Calculated properties

crystal  symmetry  system  method  closest tungsten–fluorine distance, charge state +1 [Å]  Δr(W) from the lattice site, q = +1 [Å]  closest tungsten–fluorine distance, charge state 0 [Å]  Δr(W) from the lattice site, q = 0 [Å]
CaF2  Fm-3m  W on Ca's site  DD-RSH-CAM  2.08  0.00  2.28  0.01